DFT results

Q: What does MACE-MPA-0 (machine-learned potential) give for trigonal Co1 Ni1 Pt1 [P3m1, No. 156]?
A: The ΔHf is 0.00 eV per atom.